DFT results

| Compound | Case | Theory | Remark | Si 2p3/2 binding energy shift referenced to Si bonded to H and 3 N in gaseous SiH(NMe2)3 [eV] | Initial-state part of the Si 2p3/2 shift (relative to Si bonded to H and 3 N in gaseous SiH(NMe2)3) [eV] | Final-state (screening) part of the Si 2p3/2 shift (relative to Si bonded to H and 3 N in gaseous SiH(NMe2)3) [eV] |
|---|---|---|---|---|---|---|
| hydroxylated monoclinic HfO2(-111), with 2.3 terminal OH, 2.3 bridging OH and 2.3 H2O per nm² | Si atom (in C4H13N2Si; bonded to H and 2 N, and to O of the surface) of the adsorbed product of the step O-H* + SiH(NMe2)3 → O-SiH(NMe2)2* + HNMe2, coverage 0.76 per nm² | r²SCAN ΔSCF on r²SCAN+rVV10 geometries | not checked against measurements; the product may have lower forms | -0.19 | 0.79 | -0.98 |